Simulation summary

r2SCAN meta-GGA run on Y3RuO7 (space group #38) finished: closest Ru–O contact distance = 1.91 angstrom, closest Y–O contact distance = 2.20 angstrom
r2SCAN meta-GGA run on Ba2EuTaO6 (space group R-3) finished: average second-order on-site IFC of Ba atoms = 88 N/m, average second-order on-site IFC of Eu atoms = 239 N/m, average second-order on-site IFC of Ta atoms = 434 N/m, average second-order on-site IFC of O atoms = 153 N/m
r2SCAN+U run on La2FeAlO6 (space group #148), T = 300 K finished: percentage ratio of third-order to harmonic forces under classical thermal sampling = 13, percentage contribution of four-phonon processes to the scattering of heat-carrying phonons = 17, coherence contribution to lattice thermal conductivity in percent = 13
r2SCAN meta-GGA run on Hf2ZrN (space group #65) (remark: without LO-TO splitting) finished: highest Γ-point phonon frequency = 616 cm⁻¹
HSE06 + spin-orbit coupling run on ABW-type LiZnPO4·H2O, electron transport finished: thermopower S with 1e+18 carriers/cm³ at 900 K = -556 μV/K, thermopower S with 1e+19 carriers/cm³ at 900 K = -359 μV/K, thermopower S with 1e+20 carriers/cm³ at 900 K = -174 μV/K
r2SCAN meta-GGA run on CaBiO3 (space group R3), at 600 K finished: frequency ω at which the normalized cumulative κL of 100 nm grains reaches 50% = 48 cm⁻¹, frequency ω at which the normalized cumulative κL of 100 nm grains reaches 90% = 182 cm⁻¹
r2SCAN+rVV10 run on W2MoTe6 (space group P-6m2) finished: energy above the ground-state hull = 32 meV atom⁻¹, energy of cohesion = 4.35 eV/atom, ρ = 8.54 g/cm3, spin-orbit-corrected formation energy per atom = -0.123 eV/atom
r2SCAN+U and HSE06 run on LaFeIrO6 (space group #149) finished: elastic tensor component C11 = 236 GPa, elastic tensor component C12 = 129 GPa, elastic tensor component C13 = 101 GPa, elastic tensor component C33 = 161 GPa, elastic tensor component C44 = 53.5 GPa, elastic tensor component C15 = -21.4 GPa